We ran r2SCAN on monoclinic CaSO3 (P21/m, No. 11) and found that its B/G ratio is 2.13, its longitudinal elastic wave velocity (vl) is 6.07 km s⁻¹, its vt is 3.26 km s⁻¹, its average acoustic velocity is 3.64 km s⁻¹, its characteristic Debye temperature Θ is 467 K and its minimum lattice thermal conductivity κ_min is 1.3 W m-1 K-1.
We ran r2SCAN on tetragonal TiRh4Zn2Si (P4/mmm, No. 123) (remark: metallic, and in good metals electrons carry most of the heat) and found that its B/G ratio is 2.60, its longitudinal elastic wave velocity (vl) is 5.91 km s⁻¹, its vt is 2.98 km s⁻¹, its average acoustic velocity is 3.34 km s⁻¹, its characteristic Debye temperature Θ is 420 K and its minimum lattice thermal conductivity κ_min is 1.2 W m-1 K-1.